Calculated properties

Calculations on SiH2(NEt2)2 adsorbed on bare wurtzite ZnO(10-10) (molecular adsorption, coverage 0.54 nm⁻²) with r²SCAN+rVV10 (remark: partly dissociated, with a bond stretched by over 18%) yield a shortest bond length between an N atom of the adsorbate and an Zn atom of the surface of 1.96 angstrom, a shortest bond length between an Si atom of the adsorbate and an O atom of the surface of 1.69 angstrom, a largest Δr(Si–N) upon adsorption of 0.352 angstrom, a largest Δr(C–N) upon adsorption of 0.043 angstrom and a largest Δr(Si–H) upon adsorption of -0.011 angstrom.